TlHF₂, (100) film, thickness ≈ 9 Å, indices referred to the ordered cell, Br substituted for the outermost F
functional: PBEsol
calculated bandgap energy: 2.31 eV

Y₂O₂BrI [P4mm], sheet, 2 ML
functional: LDA
remark: doubtful
electron effective mass: 0.39 m0

(10-10)-oriented Mg₃Sc₃CuGe₂ surface [P-62m], 6.0 Å thick film
functional: vdW-DF-C09
calculated bandgap energy: 0.00 eV

CaRhGe₂ [C2/m], copper substituting for rhodium, sublattice concentration 1/8
functional: rev-vdW-DF2
remark: doubtful: it includes the strain energy of another functional's geometry
substitution energy E_sub: 0.60 eV